r²SCAN+rVV10 predicts that SF6 on amorphous HfO2 bearing 6.7 nm⁻² F (non-dissociative adsorption, θ = 0.84 nm⁻²) (remark: one small patch, and a learned potential made the glass; the surface is metastable, as it has a lower form) has a min. d(F–Hf), adsorbate F to surface Hf of 2.77 Å and a largest change in S-F bond length on adsorption of 0.032 Å.